titanium solute at the Σ3[1$\bar{1}$0](112) symmetrical tilt grain boundary in body-centered cubic molybdenum, most stable solute configuration, Γ = 1/0.73 atoms/nm² | DFT (r2SCAN) | shortest Ti-Mo distance from the solute 2.74 angstrom | q$_{Bader}$ of the Ti solute 1.21 e | on-site moment of the Ti solute by Hirshfeld population analysis 0.00 μ_B | V$_{Voronoi}$ of the Ti solute 16.3 Å3